We ran HISS on interstitial H adjacent to interstitial H in monoclinic HfO₂ (spin state with total moment 0 μB for defect charge 0 and 1 μB for defect charge -1) (remark: one charge is never the lowest (negative U); the host also self-traps holes; such values missed their lab check) and found that its vertical luminescence energy for valence-band hole capture, initial defect charge -1 is 4.62 eV.